bixbyite In2O3 in Ia-3, C on O's site next to interstitial H, charge 0, spin 1/2, about C1 symmetry, nucleus: In with 5 O at 2.14 to 2.22 Å and 1 C at 2.40 Å, 2.4 Å from the atom with the most spin; r2SCAN on HSE06 geometries (remark: this charge is never the stable one; the isotropic part lacks core polarization); isotropic hyperfine coupling constant a_iso for ¹¹⁵In -59.8 MHz; axial component of the ¹¹⁵In hyperfine tensor, (A∥ − a_iso)/2 7.23 MHz